Computed values

r2SCAN meta-GGA gives Al2RuZr in F-43m a lowest optical phonon at the zone centre (negative if imaginary) of 165.7 cm⁻¹, a mean lattice thermal conductivity at 300 K of 6.911 W/(m K) and a mean lattice thermal conductivity at 300 K with a single isotope of each element of 7.017 W/(m K).
r²SCAN+rVV10 gives Rh2Co3Ni in C2/m (+2% uniaxial strain along [001]) a net moment of 1.4 μB per atom.
HSE03 predicts that SnCdSSe in R-3m (on the lattice of PbSnSSe) has a calculated smallest direct gap of 0.959 eV.
AK13 gives Se in C2/m a calculated band gap of 1.0 eV. As measured, Se (P3121) has a band gap of 1.8 eV (0 K).
r2SCAN meta-GGA gives Zr6C5 in C2/m (on the lattice of Ti6C5) a mean distance to the nearest neighbour of 2.142 Å and a mean distance from the Zr site to its 5 nearest neighbours of 2.166 Å.
r2SCAN meta-GGA predicts that MgPb2SSe2 in Imm2 (on the lattice of Pb2CdSSe2) has a mean distance to the nearest neighbour of 2.859 Å and a mean distance from the Mg site to its 6 nearest neighbours of 2.841 Å.
B1WC gives Mg2GeO4 in I-42m a calculated smallest direct gap of 5.413 eV. As measured, Mg2GeO4 (spinel, Fd-3m) has an optical gap of 5.1 eV (film, spectroscopic ellipsometry).
HSE06 hybrid DFT gives CuAgHgSnS4 in I-4 a hole mass (harmonic mean over directions) of 0.327 m_e and an energy of mixing from Cu2HgSnS4 and Ag2HgSnS4 in the I-42m structure of 1.598 meV/atom.
r²SCAN+D3(BJ) predicts that K2PBr5 in I4mm has an energy of formation of -1.3 eV per atom.
r2SCAN meta-GGA predicts that InIrTaLi in F-43m has a mean electron mass of 0.43 electron masses.
SevenNet-l3i5 (machine-learned potential) predicts that TaCo2B2 in I4/mmm (-2.25% biaxial strain in the (110) plane, other dimensions held) has a lowest optical phonon at the zone centre (negative if imaginary) of 149.1 cm⁻¹.
HSE06 hybrid DFT predicts that CdMnFr2BrCl5 in Cm has a mean distance from Mn to its 6 nearest neighbours of 2.586 Å and a mean distance from Cd to its 6 nearest neighbours of 2.661 Å.